{"formula": "orthorhombic Ca2CdCuO4", "sg": "Cmmm", "xc": "RPA@r2SCAN", "E_mix (ref. CaCuO2 and CaCdO2, both P4/mmm) [meV per atom]": -10.81}